According to hybrid DFT (HSE06), the (100) surface of Ga3Al2As2Sb3 (I-4m2) (6.3 Å film) (remark: doubtful: the cells may differ in a second way, such as a distortion that only some of them made, so their differences needn't come from the stated change) has a theoretical lowest direct bandgap of 1.016 eV.
At the LAK level, Sc6CuTeSe (P-6) (remark: doubtful: it includes the strain energy of another functional's geometry) shows a ΔH_mix relative to Sc6CuTe2 (P-62m) and Sc6CuSe2 (P-62m) of 3.863 meV atom⁻¹.